DFT results

- Fr₂TcCl₆ (space group Fm3̄m), T = 300 K: r²SCAN+rVV10 cubic anharmonicity of the forces at classical thermal amplitudes as a percentage of the harmonic term 22, percent of heat-carrying phonon scattering due to four-phonon processes 19, percentage of κ_lat carried by phonon coherences 7
- Ta₂PdSe₂S₄ (space group C2/m), free carriers (electrons): r²SCAN + SOC (remark: The undoped crystal's own electrons and holes change the coefficient by 10 μV/K or more up to 10²¹ per cm³ at 300 K, up to 10²¹ at 600 K and up to 10²¹ at 900 K, and the second set's often at heavier doping and lower temperature too. Those values hang on the overlap, and on giving electrons and holes the same relaxation time. r2SCAN can close a real gap. HSE06 gives these bands no gap) thermoelectric power (TEP) at 300 K with doping of 1e+18 per cubic centimetre -20 μV/K, thermoelectric power (TEP) at 300 K with doping of 1e+19 per cubic centimetre -19 μV/K, thermoelectric power (TEP) at 300 K with doping of 1e+20 per cubic centimetre -19 μV/K, thermoelectric power (TEP) at 300 K with doping of 1e+21 per cubic centimetre -4 μV/K
- BaYAgS3 (space group Cmcm), at 600 K: r2SCAN intragrain lattice thermal conductivity along a for a grain size of 100 nm 1.2 W m-1 K-1, phonon thermal conductivity in the b direction inside one 100 nm grain 0.53 W m-1 K-1, κL along c in a single 100 nm grain 0.77 W m-1 K-1
- Ca₄Al₂(CO₃)(OH)₁₂·5H₂O (space group P1): r2SCAN n for E ∥ (θ = 65° from z, φ = 101° from x) 1.560, n for E ∥ (θ = 29° from z, φ = −48° from x) 1.589, n for E ∥ (θ = 77° from z, φ = −163° from x) 1.592